Calculated properties

Q: What does r2SCAN give for a vanadium-on-tungsten substitution in TaWGeSi3 (P4mm) (substituted fraction x = 1/4)?
A: The lattice constant a is 3.258 Å, the lattice parameter c is 8.063 Å, the average distance from the dopant site to its 10 nearest neighbors is 2.638 Å and the volume change per atom is -0.591 %.

Q: What does r2SCAN give for stannite-type Cu2ZnGeTe4?
A: The lattice constant a is 6.033 Å and the lattice parameter c is 11.96 Å.
Experimentally, it has a = 5.954 Å (reported as stannite, Cu/Zn disorder likely, X-ray diffraction).

Task: estimate the r2SCAN result for V substituting for Ti in TiSiC2 (P63mc) (1 in 8).
Answer: lattice constant a 3.173 Å, lattice parameter c 10.65 Å, average distance from the dopant site to its 4 nearest neighbors 1.936 Å and volume change per atom -0.913 %

Q: What does PBEsol give for NbMoWCrN2 (P4mm)?
A: The lattice constant a is 3.037 Å, the lattice parameter c is 7.576 Å, the mass per unit volume is 10.76 g/cm3, the average distance from each atom to its closest neighbor is 2.079 Å, the mean shortest distance from Mo to any other atom is 2.154 Å and the mean shortest distance from W to any other atom is 1.989 Å.

Q: What does r2SCAN give for the Zr-Ti-Cu compound Zr2TiCu (P4/mmm)?
A: The lattice constant a is 3.098 Å, the lattice parameter c is 7.804 Å, the mass per unit volume is 6.515 g/cm3, the average distance from each atom to its closest neighbor is 2.893 Å and the smallest interatomic separation is 2.851 Å.

Q: What does r2SCAN give for a silicon-on-arsenic substitution (4-fold site) in Mg4PbP2As2 (P4/mmm) (substituted fraction x = 1/8)?
A: The lattice constant a is 4.386 Å, the lattice parameter c is 11.50 Å, the average distance from the dopant site to its 4 nearest neighbors is 3.146 Å and the volume change per atom is -0.002 %.

Task: estimate the HSE06 result for KBrF6 (R-3m).
Answer: lattice constant a 7.728 Å, lattice parameter c 7.496 Å, mass per unit volume 2.993 g/cm3, average distance from each atom to its closest neighbor 1.999 Å and smallest interatomic separation 1.860 Å

Task: estimate the r2SCAN result for a strontium-on-lanthanum substitution in barium lanthanum ruthenium oxide (Ba2LaRuO6) (P-1) (substituted fraction x = 1/4) (remark: not the ground state).
Answer: lattice constant a 6.022 Å, b 6.020 Å, lattice parameter c 6.063 Å, average distance from the dopant site to its 6 nearest neighbors 2.398 Å and volume change per atom -0.199 %

Task: estimate the r2SCAN result for MgCdS2 (P3m1).
Answer: lattice constant a 4.094 Å and lattice parameter c 19.87 Å

Q: What does r2SCAN give for a zinc-on-silicon substitution (next to 3 Co, 5 Sc and 1 Si) in scandium cobalt silicide (Sc3Co2Si3) (Cmcm) (substituted fraction x = 1/18)?
A: The lattice constant a is 3.923 Å, the b is 9.896 Å, the lattice parameter c is 12.78 Å, the average distance from the dopant site to its 9 nearest neighbors is 2.649 Å and the volume change per atom is 0.422 %.

Q: What does r2SCAN give for the Nb-Ru compound Nb6Ru7 (R-3m)?
A: The lattice constant a is 5.145 Å, the lattice parameter c is 26.95 Å, the mass per unit volume is 10.20 g/cm3, the average distance from each atom to its closest neighbor is 2.636 Å and the smallest interatomic separation is 2.543 Å.

Q: What does HSE06 give for GeSiN2O (Cc)?
A: The lattice constant a is 9.130 Å, the b is 5.632 Å, the lattice parameter c is 4.984 Å, the mass per unit volume is 3.752 g/cm3, the average distance from each atom to its closest neighbor is 1.688 Å and the angle β between the conventional lattice vectors a and c is 90.65 °.

Task: estimate the r2SCAN result for C substituting for N (site 2 of 3) in Ca2MoN3 (P-1) (1 in 18).
Answer: lattice constant a 5.780 Å, b 5.933 Å, lattice parameter c 6.520 Å, average distance from the dopant site to its 2 nearest neighbors 2.015 Å and volume change per atom 0.823 %

Task: estimate the r2SCAN result for a bismuth-on-chromium substitution in hexagonal CrSi2 (substituted fraction x = 1/9).
Answer: lattice constant a 4.523 Å, lattice parameter c 6.415 Å, average distance from the dopant site to its 10 nearest neighbors 2.732 Å and volume change per atom 9.072 %

Q: What does r2SCAN give for an antimony-on-ruthenium substitution in titanium ruthenium aluminum nitride (Ti4RuAlN2) (P-6m2) (substituted fraction x = 1/4)?
A: The lattice constant a is 2.968 Å, the lattice parameter c is 13.49 Å, the average distance from the dopant site to its 12 nearest neighbors is 2.885 Å and the volume change per atom is 2.113 %.

Q: What does r2SCAN give for ordered Sc0.625Al0.375N (P4mm)?
A: The lattice constant a is 4.392 Å and the lattice parameter c is 8.592 Å.